With PBE+D3(BJ), we obtain for AsSb3Se2Te4 (R3m) a density ρ of 6.492 g/cc, a mean distance to the closest neighbouring atom of 2.912 angstrom, an a-axis length of 4.138 angstrom, a c-axis lattice parameter of 57.36 angstrom and an average distance from the As site to its 3 nearest neighbors of 2.721 angstrom.